DFT results

| compound | symmetry | system | theory | remark | result |
|---|---|---|---|---|---|
| Si2N2O | Cmc21 | Sb on Si's site, net spin 0 μB at charge +1 and 1 μB at charge 0 | r2SCAN | - | mass-weighted displacement ΔQ between the charge states (+1/0) 4.20 amu^½ Å; largest displacement of an atom between the charge states (+1/0) 0.53 Å |
| rutile titanium(IV) oxide | - | Ti-site Hg, spin state with total moment 0 μB for defect charge +2 and 1 μB for defect charge +1 | HISS | one charge is never the lowest (negative U); depends on the cell's size | mass-weighted displacement ΔQ between the charge states (+2/+1) 1.66 amu^½ Å; largest displacement of an atom between the charge states (+2/+1) 0.13 Å |
| carbon | Fd-3m, cubic | defect pair of a C vacancy and a substitutional Sn impurity, spin state with total moment 1 μB for defect charge +1 and 2 μB for defect charge 0 | HSE06 | - | mass-weighted displacement ΔQ between the charge states (+1/0) 0.17 amu^½ Å; largest displacement of an atom between the charge states (+1/0) 0.01 Å |
| hexagonal gallium mononitride | - | defect pair of N-site S and Ga-site Ca, spin state with total moment 1 μB for defect charge +1 and 0 μB for defect charge 0 | DD-r2SCAN | - | mass-weighted displacement ΔQ between the charge states (+1/0) 1.94 amu^½ Å; largest displacement of an atom between the charge states (+1/0) 0.13 Å |
| alpha-germanium | - | defect pair of a substitutional N impurity and a substitutional C impurity, total spin moment of 0 μB in the -1 charge state and 1 μB in the -2 charge state, with a metastable structure in the -1 charge state | DD-r2SCAN | it has rearranged away from the named sites; one charge is never the lowest (negative U); depends on the cell's size | mass-weighted displacement ΔQ between the charge states (-1/-2) 2.22 amu^½ Å; largest displacement of an atom between the charge states (-1/-2) 0.10 Å |
| baddeleyite-type hafnium(IV) oxide | - | defect pair of Hf-site Ta and O-site N, O site with 4 Hf ligands, mean bond length 2.20 Å, net spin moment 1 μB when the charge is -1 and 2 μB when it is -2 | HSE06 | the pair isn't bound at some charges | mass-weighted displacement ΔQ between the charge states (-1/-2) 1.36 amu^½ Å; largest displacement of an atom between the charge states (-1/-2) 0.09 Å |
| HfZrO4 | Pc | Mg on Hf's site next to a vacancy of O, on the O site with 2 Hf + 1 Zr neighbours at a mean 2.11 Å, net spin 0 μB at charge +2 and 1 μB at charge +1 | DD-r2SCAN | one charge is never the lowest (negative U) | mass-weighted displacement ΔQ between the charge states (+2/+1) 6.27 amu^½ Å; largest displacement of an atom between the charge states (+2/+1) 0.82 Å |
| zincblende gallium monoarsenide | - | defect pair of a missing As atom and Ga-site Sn, total spin moment of 1 μB in the +1 charge state and 0 μB in the 0 charge state, with a metastable structure in the +1 charge state | HISS | one charge is never the lowest (negative U) | mass-weighted displacement ΔQ between the charge states (+1/0) 10.75 amu^½ Å; largest displacement of an atom between the charge states (+1/0) 0.92 Å |